Simulation summary

At the PBEsol level, Si: silicon with 1 Cu and 1 Li added, in charge state +1, structure 77b141 shows an energy relative to the starting structure of -2.47 eV.